SrThBr<sub>6</sub> (space group Pmma, no. 51) by r2SCAN+D3(BJ) -> cell volume per atom 30.0 Å³/atom
Co6HfZr2Si6 (space group Fmmm) by r2SCAN+rVV10 -> cell volume per atom 13.1 Å³/atom
PdCoNiSn<sub>4</sub> (space group P1, no. 1) by MACE-MPA-0 (machine-learned potential) -> cell volume per atom 19.0 Å³/atom
Y<sub>2</sub>CuAgSe<sub>4</sub> (space group Pm, no. 6) by HSE -> cell volume per atom 24.9 Å³/atom